Mg4STe3 (Cm), under biaxial strain of +2% in the (001) plane by PET-OMAD-S (machine-learned potential) → E_strain 3.500 meV atom⁻¹, direction-averaged in-plane stress σip (positive for tension) 0.913 GPa
Ag2TeI4 (I4/m), under biaxial strain of +0.8% in the (100) plane by MACE-MPA-0 (machine-learned potential) → E_strain 0.305 meV atom⁻¹, direction-averaged in-plane stress σip (positive for tension) 0.144 GPa
ScZr2MgN (P4/mmm), (001)-plane biaxial strain: +2.4%, cell clamped out of plane by PET-OMat-S (machine-learned potential) → E_strain 18.18 meV atom⁻¹, direction-averaged in-plane stress σip (positive for tension) 6.223 GPa
cubic boron nitride, (110)-plane biaxial strain: +2.4%, cell clamped out of plane by r2SCAN → E_strain 20.99 meV atom⁻¹, direction-averaged in-plane stress σip (positive for tension) 23.09 GPa
InAl2PAs2 (I-4m2), -1% uniaxial strain along [110] by PET-MAD-S 1.6 (machine-learned potential) → E_strain 0.509 meV atom⁻¹, uniaxial stress (tension positive) -0.669 GPa
K2AgSb (Cmcm), uniaxial strain ∥ [100]: -2.25% by WC → E_strain 2.099 meV atom⁻¹, uniaxial stress (tension positive) -0.937 GPa
InAl5As3P3 (P3m1), (0001)-plane biaxial strain: -3%, cell clamped out of plane by r2SCAN+D3(BJ) → E_strain 27.00 meV atom⁻¹, direction-averaged in-plane stress σip (positive for tension) -6.822 GPa
LaSe2 (Immm), +1.5% biaxial strain in the (010) plane by r2SCAN → E_strain 3.461 meV atom⁻¹, direction-averaged in-plane stress σip (positive for tension) 1.213 GPa
InGa4P3Sb2 (R3m), under biaxial strain of +3% in the (0001) plane by SG4 → E_strain 17.27 meV atom⁻¹, direction-averaged in-plane stress σip (positive for tension) 3.719 GPa
MgCdHg2Se4 (I-42m), under uniaxial strain of +1.6% in the [100] direction, other dimensions fixed by PET-OMAD-S+D3(BJ) (machine-learned potential) → E_strain 1.388 meV atom⁻¹, uniaxial stress (tension positive) 1.013 GPa
CsRbV2N4 (F-43m), uniaxial strain ∥ [110]: +1% by AM05 → E_strain 0.596 meV atom⁻¹, uniaxial stress (tension positive) 1.131 GPa
Sr2Sc3InO8 (Cm), under biaxial strain of +1.5% in the (100) plane by PBEsol → E_strain 4.550 meV atom⁻¹, direction-averaged in-plane stress σip (positive for tension) 3.785 GPa
TiSi2C3 (P3m1), under biaxial strain of +1% in the (10-10) plane by r2SCAN → E_strain 3.119 meV atom⁻¹, direction-averaged in-plane stress σip (positive for tension) 4.495 GPa
Ga7P3As2Sb2 (R3m), shear strain of +3.6% between the [11-20] and [0001] directions by PBEsol → E_strain 3.364 meV atom⁻¹, shear component of the stress tensor 1.293 GPa
B1 aluminum nitride, shear strain of +1.2% between the [110] and [001] directions by LDA → E_strain 1.166 meV atom⁻¹, shear component of the stress tensor 3.863 GPa
Ta2AlCo5 (C222), uniaxial strain ∥ [100]: +2.4% by MACE-MPA-0 (machine-learned potential) → E_strain 4.864 meV atom⁻¹, uniaxial stress (tension positive) 5.006 GPa
AgAuCl4 (silver tetrachloroaurate) (C2/c), (001)-plane biaxial strain: +2%, cell clamped out of plane by PET-OMAD-S+D3(BJ) (machine-learned potential) → E_strain 2.417 meV atom⁻¹, direction-averaged in-plane stress σip (positive for tension) 0.794 GPa
anticotunnite lithium oxide, uniaxial strain ∥ [100]: +0.8% by PBEsol → E_strain 0.248 meV atom⁻¹, uniaxial stress (tension positive) 1.372 GPa
Ag2ScBO4 (I-4), shear strain of +1.2% between the [100] and [001] directions by PET-MAD-S 1.6 (machine-learned potential) → E_strain -0.045 meV atom⁻¹, shear component of the stress tensor 0.054 GPa
Cd2SeTe (R3m), +1% uniaxial strain along [0001] by CHGNet 0.3.0+D3(BJ) (machine-learned potential) → E_strain 0.222 meV atom⁻¹, uniaxial stress (tension positive) 0.138 GPa
La3YBi4 (Cmmm), +4.5% shear strain between [100] and [001] by PET-OMat-S (machine-learned potential) → E_strain 10.93 meV atom⁻¹, shear component of the stress tensor 2.195 GPa
In3GaSe2S2 (R3m), under biaxial strain of -1% in the (0001) plane by rVV10 → E_strain 1.478 meV atom⁻¹, direction-averaged in-plane stress σip (positive for tension) -0.871 GPa
CaLaPd2As2 (P-3m1), uniaxial strain ∥ [11-20]: +2.4% by r2SCAN (remark: doubtful) → E_strain 3.618 meV atom⁻¹
Sn4GeSi3 (R3m), shear strain of +2.25% between the [1-100] and [0001] directions by SevenNet-l3i5 (machine-learned potential) → E_strain 0.556 meV atom⁻¹, shear component of the stress tensor 0.269 GPa
diamond (carbon), under uniaxial strain of -1.5% in the [110] direction, other dimensions fixed by GFN1-xTB (tight binding) → E_strain 5.069 meV atom⁻¹, uniaxial stress (tension positive) -19.72 GPa
Mg2Zn2STe3 (Pmm2), uniaxial strain ∥ [100]: +3% by PET-MAD-S 1.6 (machine-learned potential) → E_strain 4.075 meV atom⁻¹, uniaxial stress (tension positive) 1.473 GPa
B20 cobalt monosilicide (P213), uniaxial strain ∥ [111]: +3% by r2SCAN → E_strain 9.333 meV atom⁻¹, uniaxial stress (tension positive) 9.277 GPa
alpha-rhombohedral boron, uniaxial strain ∥ [11-20]: -1.5% by r2SCAN → E_strain 2.396 meV atom⁻¹, uniaxial stress (tension positive) -7.079 GPa
Cd4Zn3S5Te2 (R3m), under biaxial strain of -0.5% in the (0001) plane by r2SCAN+rVV10 → E_strain 0.376 meV atom⁻¹, direction-averaged in-plane stress σip (positive for tension) -0.479 GPa
Al2PBi (I-42d), uniaxial strain ∥ [001]: -3% by PET-OMat-S (machine-learned potential) → E_strain 3.993 meV atom⁻¹, uniaxial stress (tension positive) -1.646 GPa
YScInN3 (I4mm), under biaxial strain of -0.8% in the (001) plane by PBEsol → E_strain 1.695 meV atom⁻¹, direction-averaged in-plane stress σip (positive for tension) -2.538 GPa
zinc-blende ZnSe (F-43m), uniaxial strain ∥ [001]: -3% by PET-OMat-S (machine-learned potential) → E_strain 2.903 meV atom⁻¹, uniaxial stress (tension positive) -1.293 GPa